Calculated properties

Ba$_6$Te$_2$S$_3$Se in C2 by GGA-PBEsol → lowest optical phonon frequency at Γ (imaginary shown as negative) 53.73 1/cm, mean high-frequency relative permittivity 5.590, isotropically averaged refractive index n(λ → ∞) 2.364